Formula	Case	Functional	Mean bond length from Ni to ammonia [Å]	Mean bond length from Ni to hydroxide [Å]	Mean bond length from Ni to water [Å]	Number of hydrogen bonds donated to the outer waters	Number of hydrogen bonds accepted from the outer waters
aqueous [Ni(NH3)(OH)(H2O)4]⁺	octahedral, triplet	B3LYP-D4/C-PCM with 12 explicit outer waters	2.084	2.049	2.150	8	6